{"compound": "VIn2AsO8", "space_group": "Amm2", "method": "HSE06", "remark": "doubtful: it includes the strain energy of another functional's geometry", "InVO4–InAsO4 mixing energy (Cmcm endmembers as reference) [meV per atom]": 2.336}